First-principles data

Crystal  Case  Method  Remark  Lower limit of log10 of the uptake rate on oxidised TiN over that on HfO2 (150 °C)  Lower limit of log10 of the uptake rate on oxidised TiN over that on HfO2 (250 °C)  Upper limit of log10 of the uptake rate on oxidised TiN over that on HfO2 (150 °C)  Upper limit of log10 of the uptake rate on oxidised TiN over that on HfO2 (250 °C)
TiN(111) bearing a full monolayer of O on the next N sites, one third of them capped with H, vs. amorphous HfO2 at 6.7 OH/nm²  initial uptake of tetrakis(dimethylamido)hafnium after the inhibitor butanethiol (100 Pa; a layer with a one-molecule gap in each cell wherever it stays), p_precursor = 10 Pa  transition-state theory on rev-vdW-DF2//r2SCAN+rVV10 (no better than guessing on published processes)  this method missed its lab check on sticking probabilities; first steps on ideal surfaces, not a film's selectivity; one patch of a glass that a learned potential made; the limits are for a further step that takes 1 s or no time; this approach missed its lab check on selectivity; uptake on HfO2 is rough; uptake on oxidised TiN is rough  0.0  0.0  1.0  2.7